Simulation summary

TaPt4S6Se4 in P3m1 by r²SCAN+rVV10 -> cell length a 3.578 Å, calculated density 8.024 g/cm³, average nearest-neighbor distance ⟨dNN⟩ 2.450 Å